| crystal | symmetry | system | functional | remark | computed VBM–CBM gap [eV] | expt. |
|---|---|---|---|---|---|---|
| ZnTe | P63/mmc | - | r2SCAN | doubtful: it relaxed to a cell whose proportions differ from the given one's by over 8% | 0.3 | ZnTe (F-43m): band gap = 2.3 eV (bulk) |
| Ni4AgSe8 | F-43m | under uniaxial strain of +2.4% in the [111] direction, other dimensions fixed | r2SCAN | - | 0.0 | - |
| CoPt2Pd | P4/mmm | at the lattice parameters of CoPt2Ni | r2SCAN | - | 0.0 | - |
| Ga6N2P3Sb | Pm | - | HSE06 | - | 0.0 | - |
| Ca3Ga4Si2 | C2/m | -1% uniaxial strain along [100] | LDA | - | 0.0 | - |
| Cr7Pt | I4/mmm | - | SOGGA11 | doubtful | 0.0 | - |
| C10H10Cl2ZnN6O2 | P-1 | at the lattice parameters of C10H10Cl2HgN6O2 | r2SCAN+D3(BJ)-ATM | - | 2.7 | - |
| RaP2O6 | P-31m | - | HSE06 | - | 6.0 | - |
| SrGeBr6 | Fm-3m | - | GW (G₀W₀@r2SCAN) | - | 2.7 | - |
| Li9NSe3 | Pm-3m | - | HSEsol | - | 3.1 | - |
| Cs2PdF3I | Amm2 | - | MS2 | - | 1.8 | - |
| orthorhombic PbF2 | - | - | evGW@r2SCAN | - | 7.1 | PbF2 (CaF2 type, Fm-3m): band gap = 5.0 eV (approximate) |